First-principles data

hexagonal Ga2IrBa [P63/mmc, hexagonal], (10-10) facet, 7.4 Å slab by HSE => average DOS within approximately ±0.2 eV of the Fermi level 0.658 states/eV per atom
hexagonal RhSrAs [P63/mmc, hexagonal], neutral Sr self-interstitial, cell size N_atoms = 24 by SCAN => average DOS within approximately ±0.4 eV of the Fermi level 0.614 states/eV per atom
hexagonal VTaSi [P-62m, hexagonal], neutral antisite Si on the vanadium sublattice, 27-atom cell, chemical potentials of the pure elements by MACE-MPA-0 (machine-learned potential) => defect formation energy 1.07 eV
orthorhombic HgAg2GeS2Te2 [Fmm2, orthorhombic], neutral Hg-site vacancy, cell size N_atoms = 32 by r²SCAN => mean outward relaxation of the nearest neighbours around the defect -0.147 angstrom, largest atomic shift in the host crystal 0.456 angstrom
tetragonal Hf7C2N5 [I4/mmm, tetragonal], substitutional Mo on the Hf site (site 3 of 4), Mo doping level: 7.14% by GGA-PBEsol => average DOS within approximately ±0.4 eV of the Fermi level 0.287 states/eV per atom
monoclinic NbTa2CN2 [Cm, monoclinic], neutral N-site vacancy (next to 4 Nb and 2 Ta), 36-atom cell, chemical potentials of the pure elements by r2SCAN+SOC (remark: doubtful: it includes the strain energy of another functional's geometry) => defect formation energy 4.09 eV
PdW31 [Fm-3m] by GGA-PBEsol => average DOS within approximately ±0.4 eV of the Fermi level 0.531 states/eV per atom
monoclinic AlGa3P2Sb2 [Pm, monoclinic], neutral antisite P on the Sb sublattice (next to 4 Ga), cell size N_atoms = 32 by r²SCAN => calculated largest spacing between adjacent energy levels near the Fermi level 0.352 eV, calculated occupied-unoccupied gap 0.352 eV